Calculated properties

r2SCAN meta-GGA predicts that ordered Sr0.5Ca3.5Pd in C2/m, No. 12 has a width of the hyperbolic range of photon energy of 0.00 eV, a chroma C* of 15, a lightness L* of 86, a redness a* of -1, a yellowness b* of 15 and a least plasma energy over polarisations of 2.26 eV.
r2SCAN with independent particles and HSE06's gap, where absorption reaches 1 per μm gives C3Ge2Si in Cmc21, No. 36 (gap: HSE06, wavelength: 589, thickness: 500) a photon energy at which absorption reaches 1 per μm of 4.70 eV.
r2SCAN meta-GGA gives BiO3Pr in Pnma, No. 62 (remark: 4f moments left out) a net magnetic moment of 0.00 μB per atom.
r2SCAN meta-GGA predicts that Ca2GaSi3 in R3m, No. 160 has an energy above competing phases of 35 meV/atom.
HSE06 hybrid DFT gives AgPSr in P63/mmc, No. 194 a calculated band gap of 0.90 eV.
phonons alone in PBEsol, at 300 K predicts that Ag2Lu in I4/mmm, No. 139 has a mean free path of electrons at 300 K of 22.8 nm.
HSE06 hybrid DFT predicts that Au3CuS2 in R-3m, No. 166 has a calculated least direct gap of 2.70 eV and a calculated band gap with spin-orbit coupling of 2.26 eV.
r2SCAN meta-GGA predicts that BaMo3N6 in P6322 has a density of 5.70 g/cm³, a cohesive energy of 5.14 eV/atom and a states at Fermi level of 0.81 per eV per atom.
rev-vdW-DF2 gives ClHSi in P21/m, No. 11 a density of 1.75 g/cm³ and an energy above competing phases of 69 meV/atom.
r2SCAN meta-GGA gives HgNaO4P in Cmcm, No. 63 a formation energy of -1.89 eV per atom.
r2SCAN meta-GGA predicts that As2MgMo in P63/mmc, No. 194 has a density of 6.22 g/cm³, an energy above competing phases of 51 meV/atom and a cohesive energy of 3.73 eV/atom.
r2SCAN meta-GGA gives La2MgO6Zr in P21/c, No. 14 a calculated least direct gap of 4.80 eV.
r2SCAN+rVV10 gives F6LuNa3 in Cm, No. 8 (remark: without LO-TO splitting) a highest zone-center phonon frequency of 439 cm⁻¹.
HSE06+D3 gives NaLiCO3 in P63/m a calculated band gap of 6.75 eV.
r2SCAN with the coupling to phonons gives InLaRh in P-62m, No. 189 a Sommerfeld coefficient γ in r2SCAN of 9.81 mJ/(mol K²).
GGA-PBEsol gives H4IrRa2 in I4/mmm, No. 139 a resistivity at 300 K of 15.9 μΩ cm.
HSE06 hybrid DFT predicts that La2O10Si3Zn in P-1, No. 2 has a calculated band gap of 6.15 eV.
linear response in PBEsol predicts that CsCl-type ruthenium aluminide has an electron-phonon coupling λ of 0.36.
r2SCAN meta-GGA gives CoRuZr2 in Fm-3m, No. 225 a largest atomic moment of 1.52 μB, a magnetisation of 0.19 T, a size of the spin polarisation at Fermi level of 56 % and a lead of parallel spins over the best other order of 26.3 meV per magnetic atom.
r2SCAN meta-GGA gives MoReSi4 in P4/mmm a net magnetic moment of 0.00 μB per atom.
DD-r2SCANH with spin-orbit coupling predicts that F6PbZn in R-3, No. 148 has an excess of the least direct gap over the band gap by DD-r2SCANH of 0.00 eV.
HSE06 hybrid DFT gives Ba3SnO in P63/m a calculated least direct gap of 0.78 eV, a density of 5.47 g/cm³ and an energy above competing phases of 28 meV/atom.
r2SCAN+rVV10 predicts that Li2Sb in Cmcm has a least plasma energy over polarisations of 0.40 eV, a share of sunlight that a flat surface absorbs of 55 %, a plasmonic quality −ε1/ε2 at 633 nm of 0.00 and a reflectance at 633 nm of 49 %.
r2SCAN meta-GGA gives CRh3Y in Pm-3m, No. 221 a resistivity at 300 K of 25.0 μΩ cm.